Computed values

When Zr substituting for Hf in Sc4Hf3TaN8 (R-3m) (1 in 6) is calculated with r2SCAN meta-GGA, the N(E) within ~0.4 eV of EF is 0.253 states/eV per atom.
We ran HISS on substitutional Zn on the In site in a sheet of InGaTe2 (substituted fraction x = 1/9) (remark: doubtful) and found that its cell spin magnetic moment is 1 Bohr magnetons.
When TiSnSb (Fddd) is calculated with HSE06 hybrid DFT, the calculated band-gap energy is 0.0 eV.
When Li2InGaS4 (I-4) is calculated with DFT (PBEsol), the compression modulus is 43 GPa.
When the (11-20) facet of SrAu6Si (R-3m) (10.1 Å thick) is calculated with r²SCAN+SOC, the workfunction is 4.7 eV.
We ran AM05 on Mg5ZrTa3 (Imm2) and found that its N(E) within ~0.4 eV of EF is 0.599 states/eV per atom.
We ran PET-OMat-S (machine-learned potential) on the (10-10) surface of Cs2InBiI6 (R-3) (7.7 Å film) and found that its γ_surf is 0.1 J m⁻².
We ran r2SCAN meta-GGA on the (100) facet of CaAu4Cd2 (I4/mmm) (3.5 Å thick) and found that its γ_surf is 1.1 J m⁻².
We ran DFT-LDA on a neutral Ta monovacancy in Rb2TaSCl5 (I4mm) (periodic cell with 36 atoms) and found that its cell spin magnetic moment is 1 Bohr magnetons and its largest atomic spin magnetic moment is 0.505 Bohr magnetons.
We ran SevenNet-l3i5 (machine-learned potential) on Sc13Ag13S2O24 (P-1) (near pair) and found that its pairwise interaction energy ΔE_int (positive = repulsive) is -0.275 eV.
We ran HSE06 hybrid DFT on substitutional In on the Cd site (site 4 of 4) in Cd4Zn2Se3Te3 (P3m1) (substituted fraction x = 1/12) and found that its calculated maximum bandgap in the neighbourhood of the Fermi energy is 0.636 eV and its calculated gap between the highest occupied and lowest unoccupied levels is 0.000 eV.
We ran DFT (PBEsol) on Fe3Pt (I4/mmm) and found that its net magnetic moment μ is 2.0 μB per atom. As measured, Fe3Pt (Cu3Au type, Pm-3m) has a saturation moment per atom of 2.24 μB (0 K, ordered state).
When Fe substituting for Ni in VNi2Al (Fm-3m) (1 in 16) is calculated with r2SCAN meta-GGA (remark: doubtful), the substitution energy is 0.2 eV.
We ran DFT (PBEsol) on a neutral Al monovacancy in LaAlGe (P-6m2) (periodic cell with 24 atoms) and found that its N(E) within ~0.4 eV of EF is 0.413 states/eV per atom.
When BeNaAgSiSe4 (I-4) is calculated with DFT (PBEsol), the me* is 0.16 mₑ.
When a neutral Fe monovacancy (site 2 of 2) in LaFe2Si (R3m) (periodic cell with 32 atoms) is calculated with r²SCAN+rVV10, the N(E) within ~0.4 eV of EF is 0.719 states/eV per atom, the degree of spin polarisation around EF is -27.30 % and the largest atomic spin magnetic moment is 2.617 Bohr magnetons.